Formula, Space group, System, Functional, Result
aluminum nitride, -, ultrathin sheet, PET-OMAD-S (machine-learned potential), mean 2D Young's modulus 104.9 N/m
Sr2HfNbO6, I4/m, -, SevenNet-0 (machine-learned potential), cell volume per atom 13.7 Å³ per atom